Simulation summary

Task: estimate the r2SCAN result for the monoclinic AlFe (210) surface in P21/m.
Answer: surface energy per unit area 1.78 J/m^2

Q: What does r2SCAN give for the rhombohedral Sc2S3 (0001) surface in R-3c?
A: The surface energy per unit area is 0.25 J/m^2.

Task: estimate the r2SCAN result for the hexagonal Ta3Zr3Si2B (20-21) surface in P-62m.
Answer: surface energy per unit area 2.46 J/m^2

Q: What does r2SCAN give for the triclinic Zr3MgO4N2 (111) surface in P1 (remark: may be polar)?
A: The surface energy per unit area is 1.67 J/m^2.

Q: What does r2SCAN give for the cubic Ag7Ti (331) surface in Fm-3m?
A: The surface energy per unit area is 1.10 J/m^2.

Q: What does r2SCAN give for the rhombohedral AlGa4Cu3V12N4 (11-20) surface in R3?
A: The surface energy per unit area is 2.51 J/m^2.

Q: What does r2SCAN give for the rhombohedral Tc3Nb5O23 (0001) surface in R3?
A: The surface energy per unit area is 0.09 J/m^2.

Task: estimate the r2SCAN result for the (201) surface of NbSn in P213.
Answer: surface energy per unit area 1.39 J/m^2